Simulation summary

Task: estimate the r2SCAN+rVV10 result for a 2D sheet of SnZnSSe in P3m1, No. 156 (N = 3 layers).
Answer: ⟨d$_{NN}$⟩ 2.479 Å, thickness between the outermost atoms 20.81 Å and mean interlayer distance 7.983 Å

Q: What does r²SCAN give for a Ca$_2$Zn$_2$SiGe(11$\bar{2}$0) slab in P$\bar{6}$m2, No. 187 (8.4-Å-thick slab)?
A: The ⟨d$_{NN}$⟩ is 2.590 Å, the z$_{max}$ − z$_{min}$ of the slab's atomic positions is 6.617 Å and the shortest interatomic distance is 2.323 Å.

Q: What does r²SCAN give for a Hf$_4$CoP(101) slab in P4/mcc, No. 124 (8.1-Å-thick slab)?
A: The ⟨d$_{NN}$⟩ is 2.582 Å, the z$_{max}$ − z$_{min}$ of the slab's atomic positions is 6.587 Å and the shortest interatomic distance is 2.462 Å.

Task: estimate the r²SCAN result for a Ta$_8$Au(110) slab in I4/mmm, No. 139 (6.8-Å-thick slab).
Answer: ⟨d$_{NN}$⟩ 2.803 Å, z$_{max}$ − z$_{min}$ of the slab's atomic positions 4.550 Å and shortest interatomic distance 2.784 Å

Q: What does r²SCAN give for a Co$_4$CuGa$_5$(110) slab in P4/mmm, No. 123 (4.0-Å-thick slab)?
A: The ⟨d$_{NN}$⟩ is 2.488 Å, the z$_{max}$ − z$_{min}$ of the slab's atomic positions is 2.467 Å and the shortest interatomic distance is 2.451 Å.

Task: estimate the r²SCAN result for a Zr$_4$NiGa(101) slab in P4/mcc, No. 124 (4.1-Å-thick slab).
Answer: ⟨d$_{NN}$⟩ 2.625 Å, z$_{max}$ − z$_{min}$ of the slab's atomic positions 2.516 Å and shortest interatomic distance 2.382 Å

Task: estimate the HSE result for a Cd$_2$HgSSe$_2$(110) slab in Cmc2$_1$, No. 36 (12.8-Å-thick slab).
Answer: ⟨d$_{NN}$⟩ 2.549 Å, z$_{max}$ − z$_{min}$ of the slab's atomic positions 11.10 Å and shortest interatomic distance 2.438 Å

Q: What does GGA-PBEsol give for a Ti$_2$VSi$_2$(100) slab in P4/mbm, No. 127 (6.4-Å-thick slab)?
A: The ⟨d$_{NN}$⟩ is 2.473 Å, the z$_{max}$ − z$_{min}$ of the slab's atomic positions is 5.147 Å and the shortest interatomic distance is 2.411 Å.